First-principles data

a-In–Ga–Zn–O with cation ratio In:Ga:Zn = 4:2:3, In atom (bonded to 6 O; 3.14 Å from the defect) at an O vacancy (charge 0; the missing O was bonded to 4 In; nearest metals In at 2.2 Å, In at 2.2 Å, In at 2.4 Å, In at 2.4 Å and In at 3.1 Å) | DFT (r2SCAN) (remark: such values missed their lab check, which had only other elements; a learned potential made the glass) | quadrupole coupling C_Q of ¹¹⁵In 169 MHz | field-gradient asymmetry η 0.56
BaSn (Cmcm), r2SCAN structure, axes c < a < b | DFT (PBEsol) | ballistic conductance per area (across the (001) plane) 0.162 ×10¹⁵ S/m² | ballistic conductance per area (across the (100) plane) 0.116 ×10¹⁵ S/m² | ballistic conductance per area (across the (010) plane) 0.0632 ×10¹⁵ S/m² | ballistic conductance per area (across the (110) plane) 0.114 ×10¹⁵ S/m² | ballistic conductance per area (across the (101) plane) 0.148 ×10¹⁵ S/m² | ballistic conductance per area (across the (011) plane) 0.154 ×10¹⁵ S/m²
nitrogen-on-oxygen substitutional defect in amorphous indium-gallium-zinc oxide (In:Ga:Zn molar ratio of 1:1:2), O site, original bond lengths 1.88 Å (Ga) and 2.02, 2.07, 2.08 Å (Zn) | DD-PBE0 (remark: a learned potential made the glass; not checked against measurements, and a related check on crystals missed; a single hole may be bound too weakly; one site in one model; may include the glass's own relaxation) | transition level below conduction band (+1/0) 2.00 eV | transition level above valence band (+1/0) 1.57 eV
dissociative ionization of gaseous MoBr2(CO)3 into MoBr(CO)3 + Br⁺ + 2 e⁻ by electron impact | ωB97M-V//ωB97X-D3(BJ) (remark: not checked against measurements; a ground state's spin is unsure) | thermochemical threshold energy at 0 K 14.18 eV
initially clean anatase TiO2(101) after adsorption of 3.4 HCl/nm², 1.16 nm² surface cell | r2SCAN+rVV10 | number of broken back bonds in the cell 0.0
AlMe2Cl adsorbed on Si(100)-(2×1), with one F on each dimer atom, coverage 0.85 per nm², intact | RPA+rSE@PBEsol//r2SCAN+rVV10 (remark: not checked against measurements; counts from the monomer, though the vapour can be largely dimers; at best metastable, as a reacted form is lower in r2SCAN+rVV10) | adsorption energy (negative if bound) -0.92 eV
hexagonal gallium nitride, point defect Re(Ga) | DD-RSH-CAM | distance from the Re atom to its nearest neighbour, N (charge +4) 1.80 Å | displacement of the Re atom from the lattice site (charge +4) 0.03 Å | distance from the Re atom to its nearest neighbour, N (charge +3) 1.86 Å | displacement of the Re atom from the lattice site (charge +3) 0.05 Å | distance from the Re atom to its nearest neighbour, N (charge +2) 1.91 Å | displacement of the Re atom from the lattice site (charge +2) 0.06 Å
B2 AgY, cell and coordinates from the r²SCAN meta-GGA | DFT (PBEsol) | product ρλ of resistivity and mean free path (constant mean free path) 12.8 ×10⁻¹⁶ Ω m²
(0001) surface of β-Si3N4 bearing 6.0 NH2 and 6.0 NH per square nanometer, band of the C-H stretch of CH3 bonded to N (the higher in wavenumber of 2 such; 2 modes per cell) at the reacting site after the step N-H* + SiMe2(NMe2)2 → N-SiMe2(NMe2)* + HNMe2, cell area 1.5 nm² | rev-vdW-DF2 (remark: the product may have lower forms) | mean length of the stretching bonds 1.108 Å
Cd-doped monoclinic HfO2 (P21/c) with Cd on 9.38% of cation sites and charge-compensating vacancies on 4.69% of O sites, fully relaxed, single Hf29Cd3O61 SQS | HSE06 on r2SCAN+rVV10 geometries (remark: not checked against measurements) | calculated band gap (counting any defect levels) 4.67 eV
gas-phase reaction GaMe2(dmp) → GaMe2 + dmp, dmp: 3-dimethylaminopropyl | ωB97M-V//PBE0-D3(BJ) (remark: not checked against measurements) | bond dissociation enthalpy at 298 K 376.7 kJ/mol | Gibbs energy of reaction at 298 K and 1 bar 310 kJ/mol | Gibbs energy of reaction at 500 K and 1 bar 265 kJ/mol | Gibbs energy of reaction at 700 K and 1 bar 222 kJ/mol
tungstenite (tungsten disulfide) (P63/mmc, #194), point defect Al(i) | hybrid DFT (HSE06) (remark: a lower state may be missing; this method missed its lab check on levels) | zero phonon line (electron capture at charge +2) 1.23 eV | relaxation energy (electron capture at charge +2) 0.03 eV | emission peak if radiative (electron capture at charge +2) 1.20 eV | emission width at 300 K (electron capture at charge +2) 0.09 eV
originally adsorbate-free Ge(100) with buckled dimer rows in p(2×2) order, with 12.5 N nm⁻² added by adsorption, 1.28 nm² surface cell | r2SCAN+rVV10 (remark: a rebuilt layer, which a real surface needn't reach) | mean Bader charge before the modification (surface Ge bonded to 3 N of the added atoms) -0.01 e | mean Bader charge after the modification (surface Ge bonded to 3 N of the added atoms) 1.59 e | mean length of the intact back bonds to Ge before the modification (surface Ge bonded to 3 N of the added atoms) 2.481 Å | mean length of the intact back bonds to Ge after the modification (surface Ge bonded to 3 N of the added atoms) 2.508 Å
CF4 adsorbed at the bare (0001) face of α-Al2O3, molecular adsorption, coverage 0.73 nm⁻² | r2SCAN+rVV10 | net Bader charge on the adsorbate -0.02 e | vacuum level shift on adsorption -0.35 eV
reaction Ru(C6H6)* → Ru(cyclo[CCHCHCHCHCH])* + H* on Ru(0001) | rev-vdW-DF2 | C-H distance in the transition state (breaking bond) 1.52 Å | magnitude of the transition state's imaginary frequency (rigid slab) 780 cm-1 | net Bader charge on the adsorbate in the transition state -0.03 e | zero-point correction to the forward barrier -0.20 eV
sinoite (disilicon dinitride oxide), point defect O(N), lowest-energy configuration for each charge state | DFT (r2SCAN) (remark: not checked against measurements) | relaxation volume (charge +1, Fermi level at the valence band top) -5.3 Å³ | relaxation volume (charge +1, Fermi level at the conduction band bottom) 5.3 Å³ | slope of the formation energy with tensile biaxial strain in the (001) plane (charge +1, Fermi level at the valence band top) 73 meV/% | slope of the formation energy with tensile strain under uniaxial stress along [100] (charge +1, Fermi level at the valence band top) 29 meV/%
bare Mo(110), C atom (bonded to 3 H and Al) of intact adsorbed AlMe2(OiPr), coverage 0.89 per nm² | r2SCAN ΔSCF on r2SCAN+rVV10 geometries (remark: its lab check passed, but had no case like this; at best metastable, as a reacted form is lower) | core-level C 1s binding energy (from the Fermi level, calibrated to one measured line) 283.47 eV
low-density amorphous InGaZnO4 (5.53 g/cm³), O atom (bonded to 2 Ga and 1 Zn; 3.09 Å from the defect) at an O vacancy holding one H (charge +1; as H on metal; the missing O was bonded to 1 In and 2 Ga; nearest metals Ga at 1.7 Å, In at 2.2 Å, Ga at 2.5 Å, Zn at 3.0 Å and Ga at 3.5 Å) | HSE06 on r2SCAN geometries (remark: such values missed their lab check; a learned potential made the glass) | quadrupole coupling C_Q of ¹⁷O 5.34 MHz
CoSi (P213), C trapped at a vacancy of Si, C next to 7 Co, including the vacancy's formation, C taken from CH4 with release of H2, removed Si referred to the pure element | DFT (r2SCAN) (remark: not checked against measurements) | solution energy (without zero-point energy) 5.41 eV | solution energy (with zero-point energy) 4.80 eV
O2 as a molecular interstitial in an amorphous oxide with cation composition Ga:Zn = 2:1, EF = EC, O2 gas reference, site bordering a void, molecular O2 with S = 1 for q = 0, O–Zn bond length 2.34 Å, other O without metal bonds | DFT (r2SCAN) (remark: a learned potential made the glass; not checked against measurements, and a related check on crystals missed; without dispersion; one site in one model) | formation energy (charge -1) -0.12 eV | formation energy (charge -2) -0.63 eV
a Si dangling bond (backed by three Si) near the interface of SiO2 on Si(001), 0.7 Å into the Si from interface 2, total charge +1, reaction: Si-H + H in a bond of the channel → bare Si + H2 | hybrid DFT (HSE06) (remark: one path at one site in one model; an end point may not be fully relaxed; the reactants have a lower arrangement; this method missed its lab check) | energy of the initial state relative to the neutral dangling bond alone, H2 in the gas and a hole at the valence edge of Si -0.25 eV
C dangling bond with three Si back bonds near the interface of SiO2 on 4H-SiC{0001} polar faces, 0.8 Å into the 4H-SiC from interface 2, the C face, (000-1), of 4H-SiC against SiO2, total charge 0, reaction: C-H → bare C + H on a nearby anion | DFT (r2SCAN) (remark: one path at one site in one model; the same calculation in HSE06 missed its lab check) | forward barrier 2.73 eV | reverse barrier 0.40 eV | reaction energy (final less initial state) 2.33 eV
substrate-free Hf0.5Zr0.5O2 film with a thickness of 8 cation layers, cut parallel to the (011) plane of the polar Pca21 crystal, c-axis polarization, alternating hafnium and zirconium planes, HCl uptake of 3 per 37 Å² per side | LDA on r2SCAN+rVV10 geometries (remark: not checked against measurements) | energy of the crystal that it was cut from relative to the bulk monoclinic (P21/c) phase 43.3 meV per cation
elementary step Mo(NH2)Cl* → Mo(HCl)(NH)* on β-Mo2N(001) with Mo/N termination | harmonic transition-state theory on r2SCAN+rVV10//rev-vdW-DF2 (remark: the same calculation in rev-vdW-DF2 missed its lab check on barriers; the program warned about an electronic state) | log10 of the forward rate constant in s⁻¹ (200 °C) -14.0 | log10 of the forward rate constant in s⁻¹ (300 °C) -9.1 | log10 of the forward rate constant in s⁻¹ (400 °C) -5.6
reaction 3 Mo(PF3)6(g) + 4/3 SiH3Cl(g) → Mo3Si(s) + 1/3 SiCl4(g) + 18 PF3(g) + 2 H2(g) | rev-vdW-DF2 (remark: this method missed its lab check, putting depositions too far uphill) | electronic reaction energy 7.68 eV | reaction free energy with each gas at 1 bar (200 °C) -5.94 eV | reaction free energy with each gas at 1 bar (300 °C) -8.49 eV | reaction free energy with each gas at 1 bar (400 °C) -11.00 eV
ferroelectric Pca21-phase ZrO2 with uncompensated V_O (3.12% of O sites), (001)-oriented film, -2% biaxial strain, Zr32O62 supercell | DFT (LDA) (remark: not checked against measurements) | mean static permittivity (at fixed strain) 23.4 | static permittivity normal to the film (at fixed strain) 25.0 | mean optical permittivity 6.09 | static permittivity along the long axis a (at fixed strain) 20.5 | static permittivity along b (at fixed strain) 24.8 | static permittivity along the polar axis c (at fixed strain) 25.0
wurtzite zinc oxide, Cu(Zn)–Si(Zn) center, in the q = +1 charge state | DFT (r2SCAN) | Bader charge of O (one atom 1.2 Å from the defect's centre) -1.50 e | Bader charge of O (one atom 2.4 Å from the defect's centre, the lower in value of 2 sorts there) -1.49 e | Bader charge of O (one atom 2.4 Å from the defect's centre, the higher in value of 2 sorts there) -1.24 e | Bader charge of O (one atom 2.5 Å from the defect's centre) -1.25 e | Bader charge of O (one atom 2.6 Å from the defect's centre) -1.49 e | Bader charge of Zn (one atom 2.9 Å from the defect's centre) 1.29 e
ZnO:Sb (P6₃mc) with [Sb] = 5.9×10²⁰ cm⁻³ (1.39% of Zn sites), periodic impurity array (q = 0), undoped r2SCAN latt. params., site sym. 3m, w/o SOC | TASK on r2SCAN geometries (remark: not checked against measurements; another form is close in energy, and other methods may prefer it; one dopant per cell can't show mixed charge states) | number of free electrons per dopant 1
AlCuY (P-62m, #189), cell and coordinates from the r²SCAN meta-GGA | r2SCAN with spin–orbit coupling + Boltzmann transport with a constant mean free path (remark: not checked against measurements) | transverse orbital magnetoresistance Δρ/ρ (averaged over three axes, with field times mean free path at 100 T nm) 2.6 % | transverse orbital magnetoresistance Δρ/ρ (averaged over three axes, with field times mean free path at 1000 T nm) 51 % | longitudinal orbital magnetoresistance Δρ/ρ (averaged over three axes, with field times mean free path at 100 T nm) 1.1 % | longitudinal orbital magnetoresistance Δρ/ρ (averaged over three axes, with field times mean free path at 1000 T nm) 20 %
substitutional Cl on the O site in amorphous In-Ga-O (In:Ga = 1:1), in place of an O atom that had two Ga neighbors at 1.88 and 1.90 Å and one In neighbor at 2.18 Å | hybrid DFT (HSE06) (remark: a learned potential made the glass; not checked against measurements; one site in one model; may include the glass's own relaxation) | transition level below conduction band (+1/-1) -0.80 eV
the gas-phase reaction Ru(cyclo[CHCHCHCHN])(EtCp) + Si(OH)4 → Ru(OSi(OH)3)(EtCp) + cyclo[CHCHCHCHNH], second reactant: a molecular model of a silanol, in a model with no Si-H; surface modeled: silica | PW6B95-D3(BJ)//ωB97X-D3(BJ) (remark: not checked against measurements; the saddle lies below the separated products) | activation enthalpy at 298 K (from separated reactants, singlet path) 87.3 kJ/mol
isolated Rb⁰–Cd⁰ atom pair, state: lowest found, energy reference: free atoms | scalar-relativistic MP2 (remark: not checked against measurements) | interaction energy (1.5 Å apart) 30.05 eV | interaction energy (1.6 Å apart) 21.42 eV | interaction energy (1.8 Å apart) 11.43 eV | interaction energy (2 Å apart) 6.512 eV | interaction energy (2.2 Å apart) 3.808 eV | interaction energy (2.4 Å apart) 2.237 eV